At the HSE06 level, the (11-20) surface of CdSiNSb in P3m1 (5.9 Å film) shows an electron affinity of 3.88 eV. In experiments on CuInSe2 (chalcopyrite, I-42d), the electron affinity is 4.58 eV (300 K). According to r2SCAN, α-copper indium selenide (1 1 0) (t_film = 4.1 Å) has an electron affinity of 3.85 eV. At the r2SCAN level, In3PAsSb (1 0 0) in Imm2 (t_film = 4.4 Å) shows an electron affinity of 3.69 eV. According to rSCAN, a slab cut parallel to the (100) plane of Ga2O3 (gallium sesquioxide) (thickness ≈ 12 Å, In substituted for the outermost Ga) has an electron affinity of 4.36 eV. According to LDA, a sheet of HfSSe in P3m1 (4 layers) (remark: doubtful) has an electron affinity of 5.63 eV. According to r²SCAN+D3(BJ), a free-standing 2D crystal of portlandite (CaH2O2) (4 ML) has an electron affinity of 0.65 eV. At the optB88-vdW level, a free-standing 2D crystal of BiScSn2Sb2Te8 (remark: doubtful) shows an electron affinity of 4.09 eV. At the PBEsol level, the (110) surface of zinc-blende BP in F-43m (20.8 Å film) shows an electron affinity of 5.22 eV. At the MS2 level, Si2GeN4 (0 1 0) in P21/m (t_film = 7.5 Å) shows an electron affinity of 4.84 eV. At the BLYP+D3 level, the (11-20) surface of Zn2SSe in P3m1 (9.6 Å film) shows an electron affinity of 2.97 eV. At the vdW-DF-cx level, a free-standing 2D crystal of In3Se2S in Cm (2 ML) (remark: doubtful) shows an electron affinity of 4.66 eV. At the PBEsol+D3(BJ) level, chalcopyrite silver thioaluminate (1 1 0) in I-42d (t_film = 6.0 Å) shows an electron affinity of 4.30 eV.